formula & space group & method & remark & magnetic moment [Bohr magnetons per atom] \\
\hline
Cr$_{5}$S$_{8}$ & C2/m & r2SCAN meta-GGA & the magnetic order is undecided & 0.62 \\
half-Heusler MgCuBi & F$\bar{4}$3m & DFT (PBEsol) & - & 0.00 \\
NaOCN (sodium cyanate) & R3m & r2SCAN+rVV10 & - & 0.00 \\
KCuTe$_{2}$ & P4$_{2}$/ncm & r2SCAN+rVV10 & - & 0.00 \\
K$_{2}$(N$_{3}$)Br & R$\bar{3}$m & HSE06 hybrid DFT & - & 0.00 \\
LuIrGe & Pnma & r2SCAN meta-GGA & - & 0.00 \\
Ti2CuSi4 & Cmcm & DFT (PBEsol) & - & 0.00 \\
GaAl2Sb3 & Cc & r2SCAN meta-GGA & - & 0.00 \\
stannite-type CuZn$_{2}$GaSe$_{4}$ & - & r2SCAN+rVV10 & - & 0.00 \\
Rb$_{2}$Zn$_{3}$S$_{4}$ & Ibam & r2SCAN+rVV10 & - & 0.00 \\
CaBi$_{2}$Te$_{4}$ & R$\bar{3}$m & r2SCAN+rVV10 & - & 0.00 \\
LiCaGaF$_{6}$ & P$\bar{3}$1c & r2SCAN meta-GGA & - & 0.00 \\
Mg$_{2}$Ti$_{3}$O$_{8}$ & P6$_{3}$mc & HSE06 hybrid DFT & - & 0.00 \\
Sc$_{2}$ZrAg$_{2}$Cd & P4/mmm & r2SCAN meta-GGA & the magnetic order is undecided & 0.00 \\
La$_{3}$BiO$_{6}$ & C2/c & HSE06 hybrid DFT & - & 0.00 \\
Pt$_{5}$In$_{2}$ & Cccm & r2SCAN meta-GGA & - & 0.00 \\